First-principles data

Task: estimate the PBEsol result for neutral B at an interstitial site in Ge1 Ni5 Pt1 Si5 in Pm (24-atom cell, from the pure elements).
Answer: formation energy 2.35 eV